Calculated properties

Compound & Space group & experiment & Theory & Remark & Computed band gap [eV] \\
\hline
orthorhombic CsPbBr3 & - & - & DFT-HSE06 & - & 2.64 \\
V6O7F5 & P1 & - & r²SCAN+U & - & 0.46 \\
Cs2AgI & Cmcm & - & DFT-HSE06 & - & 0.00 \\
Sm3CuGeS7 & P6_3 & band gap 2.29 eV (hexagonal, approximate) & DFT-HSE06 & 4f levels left out & 2.66 \\
Ti3Zn7 & C2/m & - & DFT-r2SCAN & - & 0.00 \\
TbCu(SO4)(OH)3 & Pnma & - & DFT-HSE06 & 4f levels left out & 4.15 \\
C28H24Cu2N6O12 & P-1 & - & r²SCAN+rVV10 & - & 1.85 \\
RbNaLiAs & R3m & - & r²SCAN+rVV10 & - & 0.22 \\
RbK2NaH4 & Cmcm & - & DFT-HSE06 & - & 4.29 \\
ZnNi(CN)4 & P4_2/mcm & - & DFT-HSE06 & - & 5.27 \\
double perovskite Ca3OsO6 & - & - & DFT-HSE06 & - & 1.37 \\
PbLa2I2 & P-3m1 & - & DFT-HSE06 & - & 0.45 \\
CsWH2Cl8 & P-1 & - & DFT-HSE06 & - & 1.43 \\
CsCeCdS3 & Cmcm & - & DFT-HSE06 & - & 3.46 \\
Mg2FeRhAs2 & Ibam & - & DFT-r2SCAN & - & 0.00 \\
Ba2Pt3RhO12 & R-3m & - & DFT-HSE06 & - & 0.00 \\
Ra3Y2MoO9 & P-3m1 & - & DFT-HSE06 & - & 3.24 \\
CsNaPdAs2 & Cmcm & - & DFT-HSE06 & - & 1.35 \\
YbRuRhGe2 & I-4m2 & - & DFT-r2SCAN & - & 0.00 \\
LiMn2P3O10 & P2_1/m & - & r²SCAN+U & - & 4.60 \\
Ba4PtRe2O12 & C2/m & - & DFT-HSE06 & - & 1.82 \\
HfZr2Rh4As4 & Pm & - & DFT-HSE06 & - & 0.00 \\
Cu3(PO4)2 & R3 & - & DFT-HSE06 & - & 3.45 \\
HfNb4S8 & P6_3/mmc & - & DFT-HSE06 & - & 0.38 \\